DFT results

aqueous conversion of [Fe(C2H6NO)(H2O)4]²⁺ (octahedral, sextet, ligand bound by 1 alcohol O and 1 amine N) to [Fe(C2H7NO)(OH)(H2O)4]²⁺ (octahedral, sextet, ligand bound by 1 alcohol O, protonated at amine N), balanced by liquid water; ligand, in any protonation state: ethanolamine / r2SCAN-D4/SMD//B3LYP-D4 with no outer waters (remark: not checked against measurements) / ΔG° at 25 °C: -9.4 kJ/mol
aqueous conversion of [MoO(O2)3]²⁻ (roughly pentagonal bipyramidal, singlet, ligand bound by 6 O) to [MoO(HO2)(O2)2(OH)]²⁻ (pentagonal bipyramidal, singlet, ligand bound by 5 O, protonated at O), balanced by liquid water; ligand, in any protonation state: peroxide / ωB97M-V/SMD//B3LYP-D4 with no outer waters (remark: not checked against measurements) / ΔG° at 25 °C: 26.4 kJ/mol
the aqueous conversion of [Co(S2O3)(H2O)5] (octahedral, quartet, ligand bound by 1 S) to [Co(S2O3)(H2O)4] (octahedral, quartet, ligand bound by 1 S and 1 sulfuryl O), balanced by liquid water; ligand, in any protonation state: thiosulfate / LC-ωPBE-D3(BJ)/SMD//B3LYP-D4 with no outer waters (remark: not checked against measurements) / ΔG° at 25 °C: -0.5 kJ/mol
aqueous-phase transformation of octahedral [Sn(OH)5(H2O)]⁻ (S = 0) into trigonal bipyramidal [Sn(OH)5]⁻ (S = 0), balanced with H2O(l) / ωB97M-V/SMD//B3LYP-D4 with no outer waters (remark: not checked against measurements) / ΔG° at 25 °C: -1.7 kJ/mol
aqueous conversion of [Ru(NO3)(H2O)5]⁺ (octahedral, singlet, ligand bound by 1 O) to [Ru(NO3)(H2O)4]⁺ (octahedral, singlet, ligand bound by 2 O), balanced by liquid water; ligand, in any protonation state: nitrate / r2SCAN-D4/SMD//B3LYP-D4 with no outer waters (remark: not checked against measurements) / ΔG° at 25 °C: 7.4 kJ/mol
the aqueous conversion of [ReO3Cl(H2O)2] (distorted octahedral, singlet) to [ReO3Cl] (tetrahedral, singlet), balanced by liquid water / ωB97M-V/SMD//B3LYP-D4 with no outer waters (remark: not checked against measurements) / ΔG° at 25 °C: -2.1 kJ/mol
aqueous conversion of [Ge(HPO4)(OH)4]²⁻ (trigonal bipyramidal, singlet, ligand bound by 1 phosphoryl O, protonated at phosphoryl O) to [Ge(HPO4)(OH)4(H2O)]²⁻ (octahedral, singlet, ligand bound by 1 phosphoryl O, protonated at phosphoryl O), balanced by liquid water; ligand, in any protonation state: phosphate / LC-ωPBE-D3(BJ)/SMD//B3LYP-D4 with no outer waters (remark: not checked against measurements) / ΔG° at 25 °C: 31.8 kJ/mol
the aqueous conversion of [Ti(C6H11NO4)(OH)2] (distorted octahedral, singlet, ligand bound by 1 alcohol O, 1 alcohol OH, 1 amine N and 1 carboxyl O, protonated at coordinated alcohol O) to [Ti(C6H10NO4)(OH)(H2O)] (octahedral, singlet, ligand bound by 2 alcohol O, 1 amine N and 1 carboxyl O), balanced by liquid water; ligand, in any protonation state: bicinate / PBE0-D3(BJ)/SMD//B3LYP-D4 with no outer waters (remark: not checked against measurements) / ΔG° at 25 °C: 1.8 kJ/mol
the aqueous conversion of [Cu(C6H6NO6)(H2O)]²⁻ (roughly tetrahedral, singlet, ligand bound by 1 amine N and 2 carboxyl O) to [Cu(C6H6NO6)]²⁻ (tetrahedral, singlet, ligand bound by 1 amine N and 3 carboxyl O), balanced by liquid water; ligand, in any protonation state: nitrilotriacetate / r2SCAN-D4/SMD//B3LYP-D4 with no outer waters (remark: not checked against measurements) / ΔG° at 25 °C: 5.9 kJ/mol
aqueous conversion of [Sb(OH)(H2O)4]²⁺ (distorted square pyramidal, singlet) to [Sb(OH)(H2O)5]²⁺ (pentagonal pyramidal, singlet), balanced with H2O(l) / ωB97M-V/SMD//B3LYP-D4 with no outer waters (remark: not checked against measurements) / ΔG° at 25 °C: -1.9 kJ/mol
aqueous conversion of [Cu(H2O)6]²⁺ (octahedral, doublet) to [Cu(H2O)4]²⁺ (square planar, doublet), balanced with H2O(l) / r2SCAN-D4/SMD//B3LYP-D4 with no outer waters (remark: not checked against measurements) / ΔG° at 25 °C: 35.6 kJ/mol
aqueous conversion of [Hf(C3H2O4)(OH)4]²⁻ (octahedral, singlet, ligand bound by 2 carboxyl O) to [Hf(C3H2O4)(OH)4(H2O)]²⁻ (octahedral, singlet, ligand bound by 1 carboxyl O), balanced by liquid water; ligand, in any protonation state: malonate / r2SCAN-D4/SMD//B3LYP-D4 with no outer waters (remark: not checked against measurements) / ΔG° at 25 °C: 28.3 kJ/mol